monoclinic Zr2S3 (#12) by r²SCAN -> reflectance at 589 nm 32.26 %, refractive index at 589 nm 1.406, extinction coefficient at 589 nm 1.585, refractive index at 193 nm 2.281, extinction coefficient at 193 nm 1.705
orthorhombic PtCu3 (#25), -1% [010] uniaxial strain by TASK -> reflectance at 589 nm 61.62 %, refractive index at 589 nm 2.509, extinction coefficient at 589 nm 3.720, refractive index at 193 nm 1.402, extinction coefficient at 193 nm 1.706
monoclinic Ca2ScMoO6 (#12) by r²SCAN (remark: doubtful) -> reflectance at 589 nm 13.28 %, refractive index at 589 nm 2.147, extinction coefficient at 589 nm 0.007, refractive index at 193 nm 2.370, extinction coefficient at 193 nm 0.573
monoclinic Ba4PbSeI2 (#10), under biaxial strain of -4.5% in the (001) plane, other dimensions fixed by GGA-PBEsol -> reflectance at 589 nm 22.77 %, refractive index at 589 nm 2.249, extinction coefficient at 589 nm 1.045, refractive index at 193 nm 1.676, extinction coefficient at 193 nm 1.569
cubic PtSbS (#198), 2 GPa by GGA-PBEsol -> reflectance at 589 nm 41.82 %, refractive index at 589 nm 3.632, extinction coefficient at 589 nm 1.875, refractive index at 193 nm 1.912, extinction coefficient at 193 nm 2.255
orthorhombic NiCo2Sn2 (#51), in the unit cell of NiCo2Ge2 by GGA-PBEsol -> reflectance at 589 nm 53.35 %, refractive index at 589 nm 2.242, extinction coefficient at 589 nm 2.951, refractive index at 193 nm 2.177, extinction coefficient at 193 nm 2.317
In (Immm) by r²SCAN -> reflectance at 589 nm 88.42 %, refractive index at 589 nm 1.228, extinction coefficient at 589 nm 6.119, refractive index at 193 nm 0.123, extinction coefficient at 193 nm 1.870 [observed: In (I4/mmm): refractive index 2.31 (at 1560 nm, 298 K)]
CrB-type niobium monoboride (#63), under biaxial strain of +2.25% in the (001) plane, other dimensions fixed by r²SCAN -> reflectance at 589 nm 51.94 %, refractive index at 589 nm 3.156, extinction coefficient at 589 nm 2.999, refractive index at 193 nm 1.971, extinction coefficient at 193 nm 2.277
trigonal ordered Ga1.5Al1.5N2As (#156) by r²SCAN (remark: doubtful) -> reflectance at 589 nm 15.89 %, refractive index at 589 nm 2.310, extinction coefficient at 589 nm 0.172
In3PAsSb (Pm), -1.2% uniaxial strain along [100] by r²SCAN -> reflectance at 589 nm 38.68 %, refractive index at 589 nm 4.006, refractive index at 193 nm 1.055, extinction coefficient at 193 nm 2.345
AcAgSeO6 (P312) by LAK -> reflectance at 589 nm 23.34 %, refractive index at 589 nm 1.435, extinction coefficient at 589 nm 1.248, refractive index at 193 nm 1.938, extinction coefficient at 193 nm 0.249
orthorhombic Sn3S (#25) by rMS-RPBEl -> reflectance at 589 nm 56.84 %, refractive index at 589 nm 2.859, extinction coefficient at 589 nm 3.407, refractive index at 193 nm 0.879, extinction coefficient at 193 nm 2.067
tetragonal Zr5Cu3 (#123) by r²SCAN -> reflectance at 589 nm 56.56 %, refractive index at 589 nm 3.153, extinction coefficient at 589 nm 3.433, refractive index at 193 nm 1.163, extinction coefficient at 193 nm 2.018
In4Bi (P-3m1) by r2SCAN+D3(BJ) -> reflectance at 589 nm 85.49 %, refractive index at 589 nm 1.672, extinction coefficient at 589 nm 6.241, refractive index at 193 nm 0.161, extinction coefficient at 193 nm 1.909
tetragonal cadmium orthogermanate (#139) by GGA-PBEsol -> reflectance at 589 nm 18.30 %, refractive index at 589 nm 2.464, extinction coefficient at 589 nm 0.256, refractive index at 193 nm 2.347, extinction coefficient at 193 nm 0.782
orthorhombic nickel monosilicide (#59), [001], [010] shear strain component = +3.38% by r²SCAN -> reflectance at 589 nm 52.23 %, refractive index at 589 nm 3.289, extinction coefficient at 589 nm 3.024, refractive index at 193 nm 1.920, extinction coefficient at 193 nm 2.660 [observed: NiSi (Pnma): refractive index 2.431 (at 590.4 nm, polycrystalline film)]